DFT results

A vacancy–F defect pair (V_O–F_O) in α-quartz SiO2 (charge +1, atom: F with 2 Si at 1.73 to 1.83 Å, part of the defect) was studied in r²SCAN ΔSCF (remark: such values missed their lab check, which had only other elements), where its core-level F 1s binding-energy shift (relative to F on O's site at charge +1) equals -0.66 eV, its initial-state part of the F 1s shift (relative to F on O's site at charge +1) equals -0.42 eV and its final-state (screening) part of the F 1s shift (relative to F on O's site at charge +1) equals -0.24 eV. Within r²SCAN ΔSCF on r²SCAN+rVV10 geometries, an F atom (bonded to Si of the surface; 1.4 Å below the adsorbate-free surface's top heavy atom) of reacted XeF2 (split into Xe (with no bond to the surface) and 2 × F (on Si)) on Cl–Si(100)(2×1) with one Si–Cl bond per dimer atom (0.85 nm⁻² coverage) (remark: not checked against measurements; other products may be lower) is found to have a core-level F 1s binding-energy shift (relative to F bonded to Xe in gaseous XeF2) of 0.26 eV, an initial-state part of the F 1s shift (relative to F bonded to Xe in gaseous XeF2) of 1.67 eV and a final-state (screening) part of the F 1s shift (relative to F bonded to Xe in gaseous XeF2) of -1.41 eV. An F atom (bonded to Hf of the surface) of reacted SiF4 (split into F3Si (on Hf and O) and F (on Hf)) on bare monoclinic HfO2(-111) (coverage 0.76 per nm²) was studied in HSE06 ΔSCF on r²SCAN+rVV10 geometries (remark: not checked against measurements; other products may be lower), where its core-level F 1s binding-energy shift (relative to F bonded to Si in gaseous SiF4) equals -5.39 eV. Within PBEsol ΔSCF on r²SCAN geometries, F at the O position in corundum (Al2O3) (charge -1, atom: F with 2 Al at 1.73 to 1.91 Å and 2 O at 2.23 to 2.26 Å, part of the defect) (remark: such values missed their lab check, which had only other elements) is found to have a core-level F 1s binding-energy shift (relative to F on O's site at charge +1) of -3.21 eV.